First-principles data

chd adsorbed on Ru(0001) precovered with 3.1 Me-amd per nm², 1.59 nm² cell, Me-amd: N,N'-dimethylacetamidinate, chd: 1,3-cyclohexadiene / optB88-vdW//rev-vdW-DF2 (remark: the same calculation in rev-vdW-DF2 missed its lab check on clean surfaces) / adsorbate binding energy (negative = attractive): -0.59 eV
oxygen vacancy (V_O) in amorphous indium tantalum oxide with In:Ta = 5:1 / DD-PBE0 (remark: a learned potential made the glass; leaves out levels buried in the valence band; some of its traps are shallow in r2SCAN, and may ionise in a larger cell) / σ of the occupied KS defect level over sites, charge 0: 0.52 eV
Co(acac)2 adsorbed on Co/Si-terminated CoSi(100) precovered with 1.9 acac per nm², 1.56 nm² cell, acac: acetylacetonate / rev-vdW-DF2 / longest C-C bond length in the adsorbate: 1.50 angstrom / max. Co-O bond length (adsorbate): 1.85 angstrom / C–O bond distance in the adsorbate: 1.29 angstrom
pristine Ir(111), C atom (in C14H17Ru; bonded to H and 2 C, and to Ir of the surface; one of 2 alike) of reacted Ru(EtCp)2 (split into C14H17Ru (on Ir) and H (on Ir)), surface coverage 0.98 nm⁻² / PBEsol ΔSCF on r²SCAN+rVV10 geometries (remark: not checked against measurements; other products may be lower) / core-level C 1s binding-energy shift (relative to C bonded to H, 2 C and Ru in gaseous Ru(EtCp)2, a mean over 8 such atoms, after adding the adsorbate-free surface's work function): -0.06 eV